With DFT-HSE06, we obtain for Rb₂TiBrCl₅ (I4mm) a calculated band gap of 3.19 eV.
With HSE06@PBE, we obtain for LiC₂HO₂ (P-1) a calculated band gap of 4.62 eV.
With DFT-r2SCAN, we obtain for the (110) surface plane of Y₄CN (Imma) (5.0-Å-thick slab) a calculated band gap of 0.00 eV.
With DFT-PBEsol, we obtain for the (10-10) surface of PdAuSb2 (P-3m1) (3.7 Å film) a calculated band gap of 0.00 eV.